Calculations on ScAgCd2 in Fm-3m with r2SCAN-L yield a density of states within about 0.2 eV of the Fermi level of 0.477 states/eV per atom and a mean Fermi velocity of 5.452 10⁵ m/s. With LDA, we obtain for Cu2GaPSe4 in I-42m (on the lattice of Cu2GaAsSe4) a density of states within about 0.2 eV of the Fermi level of 0.270 states/eV per atom. Calculations on A15 Mo3Sn in Pm-3n with PBEsol yield a density of states within about 0.2 eV of the Fermi level of 0.597 states/eV per atom, a shear modulus (Hill average) of 111.0 GPa, a Young's modulus (Hill average) of 287.8 GPa, an elastic constant C11 of 426.9 GPa, an elastic constant C12 of 139.4 GPa and an elastic constant C44 of 93.30 GPa. Calculations on TiZrB2 in Amm2 (in the TiTaB2 lattice) with HSE06 yield a density of states within about 0.2 eV of the Fermi level of 0.443 states/eV per atom and a mean Fermi velocity of 4.626 10⁵ m/s. Calculations on Ba2MoO4 in I4/mmm with AM05 yield a density of states within about 0.2 eV of the Fermi level of 0.392 states/eV per atom. Calculations on GaAl3PSb3 in R3m with r2SCAN yield a density of states within about 0.2 eV of the Fermi level of 0.029 states/eV per atom. Calculations on InCu3O2 in R-3m (at p = 15 GPa) with r2SCAN yield a density of states within about 0.2 eV of the Fermi level of 0.134 states/eV per atom, a Drude plasma energy (mean over directions) of 2.865 eV, a Drude plasma energy (in the basal plane) of 3.207 eV, a Drude plasma energy (along c) of 2.014 eV, a resistivity times mean free path, ρλ (mean over directions) of 36.52 10⁻¹⁶ Ω m² and a resistivity times mean free path, ρλ (in the basal plane) of 29.97 10⁻¹⁶ Ω m². Calculations on TiAgCu4 in F-43m (+4.5% shear strain between [001] and [110]) with HSE06 yield a density of states within about 0.2 eV of the Fermi level of 0.489 states/eV per atom, an energy relative to the unstrained cell of 6.103 meV/atom and a shear stress of 3.282 GPa. Calculations on Ti6Al2As in P-62m (in the Ti6Ga2As lattice) with rSCAN yield a density of states within about 0.2 eV of the Fermi level of 0.808 states/eV per atom. Calculations on PdNi2In in P4/mmm with rMS-RPBEl yield a density of states within about 0.2 eV of the Fermi level of 0.690 states/eV per atom, a mean Fermi velocity of 3.090 10⁵ m/s, a spin polarisation near the Fermi level of -63.97 % and a largest spin moment on one atom of 0.451 μB. With r2SCAN, we obtain for GaSi5 in P-6m2 a density of states within about 0.2 eV of the Fermi level of 0.400 states/eV per atom, a Drude plasma energy (mean over directions) of 13.19 eV, a Drude plasma energy (in the basal plane) of 14.30 eV, a Drude plasma energy (along c) of 10.62 eV, a resistivity times mean free path, ρλ (mean over directions) of 4.841 10⁻¹⁶ Ω m² and a resistivity times mean free path, ρλ (in the basal plane) of 4.226 10⁻¹⁶ Ω m². With r2SCAN, we obtain for BaCaN4 in C2 (under biaxial strain of -1% in the (001) plane) a density of states within about 0.2 eV of the Fermi level of 0.459 states/eV per atom, an energy relative to the unstrained cell of 0.974 meV/atom and a mean in-plane stress, positive in tension of -0.950 GPa. Calculations on Hf2NbAl in P4/mmm with r2SCAN yield a density of states within about 0.2 eV of the Fermi level of 1.112 states/eV per atom, a mean Fermi velocity of 2.808 10⁵ m/s, a Drude plasma energy (mean over directions) of 4.074 eV, a Drude plasma energy (in the basal plane) of 3.628 eV, a Drude plasma energy (along c) of 4.844 eV and a resistivity times mean free path, ρλ (mean over directions) of 10.26 10⁻¹⁶ Ω m². Calculations on Y2PdSn3 in Cm (in the Ca2PdSn3 lattice) with r2SCAN (remark: doubtful: a control may not isolate what it is meant to, or may not be quite as described) yield a density of states within about 0.2 eV of the Fermi level of 0.450 states/eV per atom. Calculations on A15 niobium stannide in Pm-3n (under uniaxial strain of +1% in the [111] direction) with PBEsol yield a density of states within about 0.2 eV of the Fermi level of 1.451 states/eV per atom, an energy relative to the unstrained cell of 0.588 meV/atom and a uniaxial stress, positive in tension of 0.884 GPa. Calculations on Ni2Al3 in I4/mmm with rSCAN yield a density of states within about 0.2 eV of the Fermi level of 0.248 states/eV per atom. Calculations on RuNiCuGa in F-43m with rVV10 yield a density of states within about 0.2 eV of the Fermi level of 1.098 states/eV per atom, a mean Fermi velocity of 2.620 10⁵ m/s, a shear modulus (Hill average) of 56.34 GPa, a Young's modulus (Hill average) of 152.8 GPa, an elastic constant C11 of 207.9 GPa and an elastic constant C12 of 161.6 GPa. With BEEF-vdW, we obtain for Mo3Ir in Pm-3n (at p = 7.5 GPa) a density of states within about 0.2 eV of the Fermi level of 1.149 states/eV per atom. With MS-B86bl, we obtain for Cr3FeAl4 in P4/mmm (remark: not the ground state) a density of states within about 0.2 eV of the Fermi level of 0.531 states/eV per atom, a spin polarisation near the Fermi level of -62.65 % and a largest spin moment on one atom of 2.711 μB. Calculations on Ti2GaN in R-3m with r2SCAN+D3(BJ)-ATM yield a density of states within about 0.2 eV of the Fermi level of 0.401 states/eV per atom and a mean Fermi velocity of 3.502 10⁵ m/s. With r2SCAN, we obtain for In2SnBi2 in C2/m (under biaxial strain of +0.5% in the (100) plane) (remark: doubtful) a density of states within about 0.2 eV of the Fermi level of 0.403 states/eV per atom. With PBEsol, we obtain for vanadium(IV) selenide in P42/mnm a density of states within about 0.2 eV of the Fermi level of 0.860 states/eV per atom, a spin polarisation near the Fermi level of 16.18 % and a largest spin moment on one atom of 0.239 μB. With LDA (VWN), we obtain for Sn2Se3Te in P3m1 a density of states within about 0.2 eV of the Fermi level of 0.225 states/eV per atom. Calculations on Zr4CSb2P in P-3m1 with HSE06 yield a density of states within about 0.2 eV of the Fermi level of 0.429 states/eV per atom.